formula & system & theory & remark & result \\
\hline
pristine GaAs(110) surface & etch step (*AsF)(*F)GaF2 → the surface without it + GaF3(g) (GaF3 leaving; once the site has reacted with 3 F2), 1.35 nm^2 surface supercell & HSE06-D3(BJ)//r2SCAN+rVV10 & not checked against measurements; the products lie above the transition state; the saddle covers only part of the step & E$_{act}$ 0.40 eV; overall barrier including desorption (largest rise from any state to a later one) 1.51 eV \\
model SiOCH: methylated a-SiO$_{2}$, 2.8 Si-CH$_{3}$ nm⁻², 1.4 OH nm⁻² & reaction O-H* + Ru(cymene)(chd) → O-Ru(cymene)(chd·H)* (Ru(cymene)(chd) = (1,3-cyclohexadiene)(p-cymene)ruthenium), simulation cell cross-section 1.45 nm² & optB88-vdW//r2SCAN+rVV10 & r2SCAN+rVV10 missed its lab check on barriers; a lower path may exist; one patch of a glass that a learned potential made; the slab may have a lower form & activation barrier from the adsorbed state 0.95 eV; TS energy relative to separated reactants -0.28 eV \\